DFT results

Within DFT-r2SCAN, KGaH4 (potassium tetrahydrogallate) [Pnma] is found to have a second-order elastic constant C11 of 22.7 GPa, a second-order elastic constant C12 of 12.6 GPa, a second-order elastic constant C13 of 5.1 GPa, a second-order elastic constant C22 of 21.9 GPa, a second-order elastic constant C23 of 5.9 GPa and a second-order elastic constant C33 of 27.5 GPa.
Within DFT-r2SCAN, CaPt2InGe [P4/nmm] is found to have a shear modulus of elasticity of 20.3 GPa, an E of 57.3 GPa, a Poisson coefficient of 0.41, a calculated density of 10.2 g cm⁻³, a modulus of hydrostatic compression of 99.8 GPa and a universal elastic anisotropy index of 1.7.
Within r2SCAN+U+rVV10, Cs2VBr2Cl4 [I4/mmm] is found to have a T_C of 2.4 K, a T_ord (mean field) of 3.2 K, an asymptotic Curie temperature of 3.2 K, an energy span of the magnon dispersion of 3.6 meV, a spin wave stiffness D of 13 meV Å² and an A_exch of 0.02 pJ/m.
CuSeO4·H2O [P-1] was studied in DFT-r2SCAN, where its bulk elastic modulus equals 41 GPa.
Mg7Bi3N2 [Cmmm] was studied in r2SCAN+rVV10, where its mean net atomic charge of Mg from Bader analysis equals 1.63 e, its mean net atomic charge of Bi from Bader analysis equals -2.08 e and its mean net atomic charge of N from Bader analysis equals -2.57 e.
NaAlSn2F8 [P-1] was studied in DFT-r2SCAN, where its energy above the convex hull equals 52 meV per atom, its atomization energy per atom equals 4.48 eV atom⁻¹, its calculated density equals 4.01 g cm⁻³ and its formation energy per atom including spin-orbit coupling equals -2.955 eV atom⁻¹.
Within DFT-r2SCAN, SrPdPtGa5 [Imm2] is found to have a spectral reflectance R(λ) at 450 nm of 61 %, a spectral reflectance R(λ) at 550 nm of 66 %, a spectral reflectance R(λ) at 633 nm of 67 % and a spectral reflectance R(λ) at 650 nm of 69 %.
Within DFT-r2SCAN, WGa12Al6 [R-3] is found to have a heat of formation of 0.1 eV atom⁻¹.
Zr6NiPb2 [P-62m] was studied in DFT-r2SCAN, where its density of states at the Fermi level with spin-orbit coupling equals 0.88 per eV per atom.
Within DFT-r2SCAN, Ta3V3Rh2 [R32] is found to have an absorption cross section per unit volume of a small sphere in water from 400 to 700 nm of 11 μm²/μm³ and an absorption cross section per unit volume of a small sphere in water from 700 to 1350 nm of 2.7 μm²/μm³.
K2CeI6 [R-3] was studied in r2SCAN+rVV10, where its computed E_g^dir (with SOC) equals 0.94 eV.
BaZnIn [P-6m2] was studied in DFT-r2SCAN, where its mean net atomic charge of Ba from Bader analysis equals 1.21 e, its mean net atomic charge of Zn from Bader analysis equals -0.45 e and its mean net atomic charge of In from Bader analysis equals -0.76 e.
La2Rh5Sb2 [P4/mmm] was studied in DFT-r2SCAN, where its average imaginary part of the interband relative permittivity (800–2500 nm) equals 46.
Within DFT-r2SCAN, CaMnN3 [Cmcm] is found to have an absolute value of the nuclear quadrupole coupling constant of manganese of 8.91 MHz and a highest-frequency Mn NQR line of 2.42 MHz.
Hf2TaCo [P4/mmm] was studied in DFT-r2SCAN, where its interband imaginary permittivity ε″ at 0.5 eV equals 54, its interband imaginary permittivity ε″ at 0.75 eV equals 44, its interband imaginary permittivity ε″ at 1 eV equals 32, its interband imaginary permittivity ε″ at 1.25 eV equals 32, its interband imaginary permittivity ε″ at 1.5 eV equals 32 and its interband imaginary permittivity ε″ at 2 eV equals 22.
Within DFT-r2SCAN, Al5S8 [F-43m] (remark: metallic, and in good metals electrons carry most of the heat) is found to have a K/G of 2.51, a longitudinal sound velocity v_L of 6.39 km/s, a transverse sound velocity of 3.26 km/s, a mean sound velocity v_m of 3.65 km/s, a characteristic Debye temperature Θ of 410 K and a minimum lattice thermal conductivity of 1.0 W m-1 K-1.